We ran r2SCAN on r2SCAN+rVV10 geometries on a Cl atom (in Cl4Ta; bonded to Ta; one of 2 alike) of reacted TaCl5 (split into Cl4Ta (on Hf and O) and Cl (on Hf)) on bare monoclinic HfO2(001) (coverage 0.95 per nm²) (remark: the surface is metastable, as it has a lower form; other products may be lower) and found that its Bader charge of Cl (ground state) is -0.53 e, its Bader charge of Cl (with the core hole, counting its charge) is 0.10 e, its adsorbate's gain of Bader electrons with the core hole (which overstates the charge transfer) is 0.27 and its range of the initial-state Cl 2p3/2 shifts over the like atoms (highest less lowest) is 0.14 eV. We ran r2SCAN on r2SCAN+rVV10 geometries on a Cl atom (in Cl3Si; bonded to Si; Cl-Si 2.01 Å; one of 2 alike) of the adsorbed product of the step Si2Cl6 → SiCl3* + SiCl3* (SiCl3 = trichlorosilyl) on pristine rutile TiO$_2$(110) (surface coverage 0.87 nm⁻²) (remark: the product may have lower forms) and found that its Bader charge of Cl (ground state) is -0.71 e, its Bader charge of Cl (with the core hole, counting its charge) is 0.04 e and its adsorbate's gain of Bader electrons with the core hole (which overstates the charge transfer) is 0.18. When a Cl atom (bonded to Mo, and to C of the surface) of intact adsorbed MoO2Cl2 on bare diamond(100) with an (2×1) reconstruction of symmetric dimers (surface coverage 0.99 nm⁻²) is calculated with r2SCAN on r2SCAN+rVV10 geometries (remark: partly dissociated, with a bond stretched by over 18%), the Bader charge of Cl (ground state) is -0.24 e, the Bader charge of Cl (with the core hole, counting its charge) is 0.22 e and the adsorbate's gain of Bader electrons with the core hole (which overstates the charge transfer) is 0.43. We ran r2SCAN on r2SCAN+rVV10 geometries on a Cl atom (in Cl4Ta; bonded to Ta, and to Ga of the surface; Cl-Ta 2.71 Å, Cl-surface Ga 2.26 Å) of reacted TaCl5 (split into Cl4Ta (on Ga and O) and Cl (on Ga)) on clean β-Ga$_2$O$_3$(010) slab (surface coverage 0.73 nm⁻²) (remark: the surface is metastable, as it has a lower form; other products may be lower) and found that its Bader charge of Cl (ground state) is -0.59 e, its Bader charge of Cl (with the core hole, counting its charge) is 0.07 e and its adsorbate's gain of Bader electrons with the core hole (which overstates the charge transfer) is 0.31. When a Cl atom (bonded to 3 La of the surface) of reacted SiMe3Cl (split into C3H9Si (on O) and Cl (on La)) on clean (0001) surface of hexagonal La$_2$O$_3$ (surface coverage 0.83 nm⁻²) is calculated with r2SCAN on r2SCAN+rVV10 geometries (remark: other products may be lower; a little less sure, as it converged slowly), the Bader charge of Cl (with the core hole, counting its charge) is 0.01 e and the adsorbate's gain of Bader electrons with the core hole (which overstates the charge transfer) is 0.19. When a Cl atom (bonded to In; one of 3 alike) of intact adsorbed InCl3 on Si(100)(2×1) with 0.5 ML OH and 0.5 ML H paired on each dimer, with OH confined to one side of the row (surface coverage 0.85 nm⁻²) is calculated with r2SCAN on r2SCAN+rVV10 geometries (remark: the surface is metastable, as it has a lower form), the Bader charge of Cl (ground state) is -0.57 e and the range of the initial-state Cl 2p3/2 shifts over the like atoms (highest less lowest) is 0.23 eV. When a Cl atom (in Cl3Si; bonded to Si, and to Ti of the surface; one of 4 alike) of the adsorbed product of the step Si2Cl6 → SiCl3* + SiCl3* (SiCl3 = trichlorosilyl) on bare TiN(100) (coverage 0.86 per nm²) is calculated with r2SCAN on r2SCAN+rVV10 geometries (remark: the product may have lower forms), the Bader charge of Cl (ground state) is -0.75 e, the Bader charge of Cl (with the core hole, counting its charge) is -0.07 e and the adsorbate's gain of Bader electrons with the core hole (which overstates the charge transfer) is 0.51. When a Cl atom (in Cl3H5HfN3Ti; bonded to Ti; accepting 2 H bonds from N) of the adsorbed product of the step Hf-N-H* + TiCl4 → Hf-N-TiCl3* + HCl (earlier: HfCl4 binds at N-H and loses Cl as HCl, then NH3 replaces the grafted group's Cl with NH2, releasing HCl (three times)) on NH$_2$/NH-terminated β-Si$_3$N$_4$(0001) with 6.0 NH$_2$ nm⁻² and 6.0 NH nm⁻² (surface coverage 0.67 nm⁻²) is calculated with r2SCAN on r2SCAN+rVV10 geometries (remark: the product may have lower forms), the Bader charge of Cl (ground state) is -0.74 e, the Bader charge of Cl (with the core hole, counting its charge) is 0.01 e and the adsorbate's gain of Bader electrons with the core hole (which overstates the charge transfer) is 0.15.